InGaAl₂NP₃ in Cm, No. 8
functional: DFT (r2SCAN)
energy of mixing ΔE_mix (reference states: In₂Al₂NP₃ and Ga₂Al₂NP₃, both in space group P3m1): -1.791 meV/atom